| crystal | space group | system | theory | computed energy band gap [eV] |
|---|---|---|---|---|
| ScPd6Ga2 | C2/m | (110) surface, 7.7-Å-thick slab | HSE | 0.00 |
| Pd8GaGe2 | Immm | - | GGA-PBEsol | 0.00 |
| TaNb3As2P2 | Cm | - | HSE | 0.00 |
| U2Ir2Sn | P4/mbm | (100) surface, 3.8-Å-thick slab | PBEsol+SOC | 0.00 |
| LaPdBi2 | - | slab model of the (101) surface, ≈8-Å-thick layer, indices in the ordered crystal's lattice basis | r²SCAN | 0.00 |
| Cu2Al | - | slab model of the (001) surface, approximately 11 Å thick | GGA-PBEsol | 0.00 |
| Cu12InGaSn2 | P-6m2 | - | r2SCAN-L | 0.00 |
| W4Te5S3 | Cm | - | HSE | 1.21 |